## InAl3AsSb3 (Cm)
EV93 results
mean electron mass: 0.17 electron masses

## intermetallic IrCo3Al4 (P4/mmm)
DFT (LDA) results
density of states within about 0.2 eV of the Fermi level: 0.451 states/eV per atom

## intermetallic Ti3RuPd4 (P4/mmm)
DFT-HSE06 results
density of states within about 0.2 eV of the Fermi level: 0.344 states/eV per atom

## LiIBr2 (P63/mmc)
DFT-HSE06 results
energy of formation: -0.91 eV per atom

## In5P4Sb (Imm2), -1.2% isotropic strain within the (100) plane
DFT-HSE06 results
computed smallest direct gap: 0.821 eV

## lanthanum carbide (I4/mmm), same cell size and shape as EuC2
SevenNet-0 (machine-learned potential) results
lowest optical phonon at the zone centre (negative if imaginary): 180.9 cm⁻¹

## Pb4SSeTe2 (P3m1)
r2SCAN+SOC results
volume: 39.4 Å³ per atom

## Sr3BaI4Br4 (Pm)
optB88-vdW results
remark: doubtful: it includes the strain energy of another functional's geometry
energy of mixing from BaIBr and SrIBr in the Pnma structure: 3.886 meV/atom

## B7NSb6 (I-4m2)
PET-OMat-S (machine-learned potential) results
remark: without LO-TO splitting
top optical phonon: 688 cm⁻¹

## Na2Pb2S3 (C2/m)
mTASK results
mean electron mass: 0.50 electron masses

## Li2TeS (Cm)
RPA@r2SCAN results
remark: doubtful: the cell and its end members may not have kept one structure
energy of mixing from LiS and LiTe in the P-1 structure: 35.70 meV/atom

## InAl3P4 (Amm2), on the lattice of InAl3As4
HISS results
computed band gap: 2.54 eV